formula; case; method; remark; adsorption energy (negative if bound) [eV]
Si(nPr)Cl3 adsorbed on amorphous SiO2 with 4.1 OH per nm²; coverage 0.69 per nm², intact; ωB97M-V//r2SCAN+rVV10; "the same calculation in r2SCAN+rVV10 missed its lab check; one small patch, and a learned potential made the glass; the surface is metastable, as it has a lower form"; -0.89